First-principles data

tetragonal AgAlTe2 in I-42d / r2SCAN / cell length a 6.369 Å / c 12.10 Å / crystal density 5.278 g/cm3 / average nearest-neighbor distance 2.675 Å / average distance from Ag to its 4 nearest neighbors 2.796 Å; vs experiment: a = 6.309, c = 11.85 Å (chalcopyrite, 298 K)
Cd3SSeTe in Imm2 / r2SCAN / cell length a 4.394 Å / unit cell dimension b 4.395 Å / c 18.40 Å / crystal density 5.382 g/cm3 / average nearest-neighbor distance 2.645 Å
trigonal Al2BPAs2 in P3m1, at p = 6 GPa / r2SCAN / cell length a 3.671 Å / c 9.254 Å / crystal density 3.776 g/cm3 / average nearest-neighbor distance 2.213 Å / smallest first-neighbour distance of phosphorus 2.196 Å / d_max from P to its first coordination shell 2.320 Å
hexagonal LaNi3Cu2 in P6/mmm / r2SCAN / cell length a 5.045 Å / c 3.931 Å / crystal density 8.470 g/cm3 / average nearest-neighbor distance 2.524 Å / average distance from Ni to its 8 nearest neighbors 2.485 Å
tetragonal CuFePtNi3 in P4mm / PBEsol / cell length a 2.592 Å / c 10.34 Å / crystal density 11.72 g/cm3 / average nearest-neighbor distance 2.484 Å / average distance from Cu to its 12 nearest neighbors 2.515 Å
cubic Hf3ZrN in Pm-3m / r2SCAN / cell length a 4.511 Å / crystal density 11.59 g/cm3 / average nearest-neighbor distance 2.442 Å
n = 3 Ruddlesden–Popper Sr4Ti3O10, -1% (001) biaxial strain / r2SCAN / cell length a 3.866 Å / c 28.33 Å / crystal density 5.130 g/cm3 / average nearest-neighbor distance 2.100 Å / smallest first-neighbour distance of titanium 1.933 Å / d_max from Ti to its first coordination shell 2.000 Å; vs experiment: unstrained Sr4Ti3O10 (Ruddlesden-Popper n=3, I4/mmm): a = 3.9 Å
monoclinic ordered Hf0.5Zr0.5S2 in C2/m, -4.5% uniaxial deformation along [010] / r²SCAN+D3(BJ) / cell length a 12.22 Å / unit cell dimension b 3.484 Å / c 6.370 Å / crystal density 4.939 g/cm3 / average nearest-neighbor distance 2.523 Å / smallest first-neighbour distance of sulfur 2.512 Å